Computed values

Formula, Case, Theory, Remark, Result
reaction [Ge(C₂O₄)(OH)₃(H₂O)]⁻(aq) + C₂H₂O₄(aq) ⇌ [Ge(C₂O₄)₂(OH)(H₂O)]⁻(aq) + 2 H₂O, "ligand, in any protonation state: oxalate", ωB97M-V/SMD//B3LYP-D4 with 12 explicit outer waters, "not checked against measurements, and ωB97M-V/SMD's mean absolute error on binding constants is 2.5 log units", decadic logarithm of K_eq at 25 °C 5.1; standard molar Gibbs energy of reaction at 25 °C -29.1 kJ/mol
the aqueous equilibrium [Zr(OH)4(H2O)2] + C7H6O2 ⇌ [Zr(C7H5O2)(OH)3(H2O)2] + H2O, "ligand, in any protonation state: benzoate", r2SCAN-D4/SMD//B3LYP-D4 with 12 explicit outer waters, "not checked against measurements, and ωB97M-V/SMD's mean absolute error on binding constants is 2.5 log units", decadic logarithm of K_eq at 25 °C 3.1
conversion of [As(H₂PO₄)(OH)₂] to [As(H₂PO₄)₂(OH)] in water with uptake of H₃PO₄ and release of H₂O, "ligand, in any protonation state: phosphate", ωB97M-V/SMD//B3LYP-D4 with 12 explicit outer waters, "not checked against measurements, and ωB97M-V/SMD's mean absolute error on binding constants is 2.5 log units", decadic logarithm of K_eq at 25 °C -1.9; standard molar Gibbs energy of reaction at 25 °C 10.8 kJ/mol
aqueous-phase complexation reaction Zr(OH)₄(H₂O)₂ + C₄H₇NO₄ ⇌ Zr(C₄H₅NO₄)(OH)₂(H₂O)₂ + 2 H₂O, "ligand, in any protonation state: L-aspartate", PBE0-D3(BJ)/SMD//B3LYP-D4 with 12 explicit outer waters, "not checked against measurements, and ωB97M-V/SMD's mean absolute error on binding constants is 2.5 log units", decadic logarithm of K_eq at 25 °C 7.1
association equilibrium [WO₄]²⁻ + C₉H₇NO ⇄ [WO₃(C₉H₆NO)(OH)]²⁻ in aqueous medium, "ligand, in any protonation state: 8-hydroxyquinolinate", ωB97M-V/C-PCM//B3LYP-D4 with no outer waters, "not checked against measurements, and ωB97M-V/SMD's mean absolute error on binding constants is 9.3 log units", decadic logarithm of K_eq at 25 °C -1.6
the aqueous equilibrium [Zr(OH)2(H2O)6]²⁺ + C2H4O2 ⇌ [Zr(C2H3O2)(OH)(H2O)5]²⁺ + 2 H2O, "ligand, in any protonation state: acetate", r2SCAN-D4/SMD//B3LYP-D4 with 12 explicit outer waters, "not checked against measurements, and ωB97M-V/SMD's mean absolute error on binding constants is 2.5 log units", decadic logarithm of K_eq at 25 °C 3.2